| crystal | symmetry | case | functional | remark | result |
|---|---|---|---|---|---|
| Au$_3$Bi$_3$Te$_5$Se | Cm, #8 | - | r2SCAN | doubtful: the cells may differ in a second way, such as a distortion that only some of them made, so their differences needn't come from the stated change | G$_{VRH}$ 10.08 GPa; Hill-averaged Young's modulus 26.78 GPa |
| PbHfSiO$_5$ | C2/c, #15 | - | M11 | - | calculated lowest direct bandgap 10.20 eV |
| Ca$_5$CrSe$_6$ | C2/m, #12 | - | HSE06 | - | average Cr-site bond length (6 nearest neighbors) 2.817 Å |
| Cd$_4$Hg$_2$SeTe$_5$ | Cm, #8 | - | r2SCAN | - | atomic volume 34.3 Å³/atom |
| Cu$_2$ZnZrS$_4$ | Pmn2$_1$, #31 | - | HSE06 | - | atomic volume 20.3 Å³/atom |
| lanthanum bismuthide (LaBi) | P4/mmm, #123 | - | r2SCAN | - | atomic volume 32.4 Å³/atom |
| Hg$_2$ZnTe$_3$ | I4/mmm, #139 | - | r2SCAN | - | enthalpy of formation -0.10 eV per atom |
| Cu$_2$MnSiSSe$_3$ | Cm, #8 | - | TASK | - | CBM effective mass 1.63 m_e |
| ordered ZnS$_{0.5}$Se$_{0.5}$ | Cm, #8 | ε_[100] = -1%, uniaxial | HSE06@PBE | - | calculated bandgap 2.74 eV |
| CaCePd₂As₂ (calcium cerium palladium arsenide) | Pmma, No. 51 | - | r2SCAN | - | net magnetic moment μ 0.11 μ_B/atom |
| Hf$_2$VS$_6$ | R-3, #148 | under 3 GPa pressure | PBEsol+DMFT | - | largest long-lived d-shell local moment in the paramagnetic state 1.042 μ_B; maximum instantaneous local moment of a d shell 1.924 μ_B; quasi-particle mass in units of the bare band mass 1.904 |
| Zn$_2$Cd$_3$SeTe$_4$ | Cm, #8 | - | GLLB-SC | - | calculated lowest direct bandgap 1.389 eV |
| fluorite-type lead dioxide | - | - | LDA | doubtful: it includes the strain energy of another functional's geometry | total energy with respect to the rutile-type structure 69.52 meV/atom |
| rubidium azide (RbN$_3$) | R-3m, #166 | - | rSCAN | - | CBM effective mass 0.93 m_e |
| SrRh2Se6 | P-31m | - | PBEsol | without LO-TO splitting | highest-frequency Γ mode without LO–TO splitting 212 cm-1 |
| Ir$_2$CoPdSi$_2$ | P3m1, #156 | biaxially strained by -3% in the (0001) plane | r2SCAN | - | atomic volume 13.0 Å³/atom |
| Sc$_5$Co$_4$Si | P4/mmm, #123 | - | r2SCAN | - | atomic volume 16.0 Å³/atom |
| Cu$_5$Co$_7$ | P3m1, #156 | using the Rh$_5$Co$_7$ cell parameters | PBEsol | - | average nearest-neighbor distance 2.513 Å; average Cu-site bond length (12 nearest neighbors) 2.588 Å |
| Mo$_3$Co$_3$Ni$_2$ | Pmm2, #25 | - | AM05 | - | net magnetic moment μ 0.46 μ_B/atom |
| CdGd$_3$O | R-3m, #166 | ε_[0001] = -3%, uniaxial | PBEsol | - | largest single-site spin moment (m$_{max}$) 6.934 μ_B; E(ε) − E(0) 7.073 meV/atom; tension-positive uniaxial stress -3.486 GPa |
| Sc2Ni6B | Fm-3m | - | SevenNet-0 (machine-learned potential) | - | atomic volume 12.0 Å³/atom |
| CoFeAl | I4mm, #107 | - | SevenNet-l3i5 (machine-learned potential) | doubtful: it relaxed to a cell whose proportions differ from the given one's by over 8% | G$_{VRH}$ 34.84 GPa; Hill-averaged Young's modulus 96.86 GPa; stiffness matrix element C11 160.8 GPa; stiffness matrix element C12 158.3 GPa; stiffness matrix element C13 131.0 GPa; stiffness matrix element C33 164.0 GPa |
| FeSbSe | P2$_1$/c, #14 | (001) biaxial strain, ε$_∥$ = +2.4%, ε$_⊥$ = 0 | r2SCAN | doubtful | directionally averaged hole effective mass (harmonic mean) 1.064 m_e |
| sulfur hexafluoride (SF$_6$) | Im-3m, #229 | under 6 GPa pressure | r2SCAN+D3(BJ) | without LO-TO splitting | highest-frequency Γ mode without LO–TO splitting 888 cm-1 |